Simulation summary

alpha-CaF2, complex of a H interstitial defect and a La-on-Ca substitution / PBE0 (remark: La_Ca–H_i(+2) is lower with its parts further apart) / pair binding energy (La_Ca^{•} + H_i^{•} -> (La_Ca–H_i)^{••}, > 0 is attractive): -1.26 eV